| Compound | Case | Method | Remark | Result |
|---|---|---|---|---|
| CH2CHCHCH2 adsorbed on the Ru(0001) surface | - | rev-vdW-DF2 | this method missed its lab check | adsorption energy (negative if bound) -2.50 eV; formation energy (against CH4(g) and H2(g)) 2.27 eV |
| Pt(MeCp)Me3 adsorbed on Si(100)-(2×1), with one F on each dimer atom | coverage 0.85 per nm², intact | ωB97M-V//r2SCAN+rVV10 | not checked against measurements | adsorption energy (negative if bound) -0.56 eV |
| PH3 adsorbed on α-cristobalite SiO2(101) with 4.9 F per nm² | coverage 0.61 per nm², intact | HSE06-D3//r2SCAN+rVV10 | not checked against measurements | adsorption energy (negative if bound) -0.28 eV |
| GaEt3 adsorbed on bare monoclinic HfO2(-111) | coverage 0.76 per nm², intact | r2SCAN+rVV10 | not checked against measurements | adsorption energy (negative if bound) -1.91 eV |
| adsorbed NH3 on the O-terminated TiN(111) surface, where O fully occupies the next N layer and every third O carries one H | coverage 1.08 per nm², intact | RPA@PBEsol//r2SCAN+rVV10 | not checked against measurements; an idealized termination | adsorption energy (negative if bound) -0.58 eV |
| TiCl4 adsorbed on diamond(100)-(2×1), with one H on each dimer atom | coverage 0.99 per nm², intact | r2SCAN+rVV10 | not checked against measurements; the gap nearly closes, so it's sensitive to the cell and method | adsorption energy (negative if bound) -0.38 eV |
| C2H2 adsorbed on Si-terminated NbSi2(10-12) | - | r2SCAN+rVV10//rev-vdW-DF2 | the same calculation in rev-vdW-DF2 missed its lab check | adsorption energy (negative if bound) -2.96 eV; formation energy (against CH4(g) and H2(g)) 1.95 eV |
| hexafluoroacetylacetone (enol) adsorbed on bare Ge(100), with buckled dimers (p(2×2)) | coverage 0.78 per nm², intact | r2SCAN+rVV10 | this method missed its lab check | adsorption energy (negative if bound) -1.87 eV |
| C2H4 adsorbed on a free monolayer of MoS2, with one top S in 16 missing | coverage 0.72 per nm², intact | RPBE-D3//r2SCAN+rVV10 | not checked against measurements | adsorption energy (negative if bound) -0.28 eV |
| hexafluoroacetylacetone (enol) adsorbed on bare monoclinic ZrO2(-111) | coverage 0.75 per nm², intact | RPBE-D3//r2SCAN+rVV10 | not checked against measurements; at best metastable, as a reacted form is lower in r2SCAN+rVV10 | adsorption energy (negative if bound) -1.39 eV |
| CHF3 adsorbed on Si0.5Ge0.5(100)-(2×1), with one H on each dimer atom | coverage 0.82 per nm², intact | rev-vdW-DF2//r2SCAN+rVV10 | not checked against measurements; one random arrangement of the alloy | adsorption energy (negative if bound) -0.17 eV |
| F adatom on clean GaAs(110) | coverage 0.74 per nm² | ωB97M-V//r2SCAN+rVV10 | the same calculation in r2SCAN+rVV10 missed its lab check | adsorption energy (negative if bound) -3.60 eV; adsorption energy (against half a free F2 molecule) -2.78 eV |
| O3 adsorbate on Ir(111) with an existing adlayer of 1.9 C5H4Me per nm² | 1.61 nm² cell | RPBE//rev-vdW-DF2 | the same calculation in rev-vdW-DF2 missed its lab check on clean surfaces; includes a transfer of charge that depends on the cell, and is probably overstated; an adsorbed state may be short-lived; only a state on top of the layer, and a chemisorbed one may have been missed; it may split as it lands | adsorption energy (negative if bound) -0.50 eV |
| trisilylamine adsorbed on bare anatase TiO2(101) | coverage 0.86 per nm², intact | ωB97M-V//r2SCAN+rVV10 | not checked against measurements; at best metastable, as a reacted form is lower in r2SCAN+rVV10 | adsorption energy (negative if bound) -0.98 eV |
| MoOCl4 adsorbed on the amorphous Al2O3 surface carrying 7.2 OH per square nanometre | coverage 0.90 per nm², intact | RPBE-D3//r2SCAN+rVV10 | not checked against measurements; one small patch, and a learned potential made the glass; the surface is metastable, as it has a lower form | adsorption energy (negative if bound) -1.45 eV |
| AlH2(CH3)/γ-TiAl(110) (Al-terminated) | - | RPBE//rev-vdW-DF2 | the same calculation in rev-vdW-DF2 missed its lab check | adsorption energy (negative if bound) -1.50 eV; formation energy (against Al(s), CH4(g) and H2(g)) 0.05 eV |
| H2O2 on clean W(110) | coverage 0.88 per nm², intact | r2SCAN+rVV10 | this method missed its lab check; at best metastable, as a reacted form is lower in r2SCAN+rVV10 | adsorption energy (negative if bound) -1.02 eV |
| HexSH adsorbed on bare Mo(110) | coverage 0.89 per nm², intact | r2SCAN+rVV10 | this method missed its lab check; at best metastable, as a reacted form is lower in r2SCAN+rVV10 | adsorption energy (negative if bound) -2.25 eV |
| Si-terminated MoSi2(10-11) slab (hexagonal bulk structure) with CO adsorbed | - | optB88-vdW//rev-vdW-DF2 | the same calculation in rev-vdW-DF2 missed its lab check | adsorption energy (negative if bound) -1.34 eV; formation energy (against CH4(g), H2O(g) and H2(g)) 1.29 eV |
| surface-bound SiBr3N(CH3)2 on silicon-terminated Mo5Si3(110) | - | optB88-vdW//rev-vdW-DF2 | the same calculation in rev-vdW-DF2 missed its lab check | adsorption energy (negative if bound) -0.82 eV; formation energy (against CH4(g), NH3(g), SiH4(g), HBr(g) and H2(g)) -1.89 eV |
| O2(ads) on IrAl(110) with Al/Ir termination | - | RPBE//rev-vdW-DF2 | the same calculation in rev-vdW-DF2 missed its lab check; some starts fell apart, so it may be short-lived | adsorption energy (negative if bound) -0.52 eV; formation energy (against H2O(g) and H2(g)) 4.21 eV |
| surface-bound CH3Cl on aluminum-terminated Al3Ti(110) | - | rev-vdW-DF2 | this method missed its lab check | adsorption energy (negative if bound) -0.32 eV; formation energy (against CH4(g), HCl(g) and H2(g)) 0.53 eV |
| CH2NCCH(ads) on NiSi(111) with Ni/Si termination | - | RPBE//rev-vdW-DF2 | the same calculation in rev-vdW-DF2 missed its lab check | adsorption energy (negative if bound) -2.56 eV; formation energy (against CH4(g), NH3(g) and H2(g)) 4.91 eV |
| iPrOH adsorbed on bare amorphous InGaZnO4 | coverage 0.86 per nm², intact | r2SCAN+rVV10 | not checked against measurements; one small patch, and a learned potential made the glass | adsorption energy (negative if bound) -1.82 eV |